Simulation summary

| Compound | Space group | Theory | Lattice constant a [Å] | c-axis length [Å] | experiment |
|---|---|---|---|---|---|
| Nd3Ni13B2 | P6/mmm | optB88-vdW | 5.029 | 10.934 | a = 5.005, c = 10.904 Å (hexagonal, X-ray diffraction) |
| BiTeI | P3m1 | HSE06+D3 | 4.285 | 6.710 | a = 4.31, c = 6.83 Å (CdI2 type (C6)) |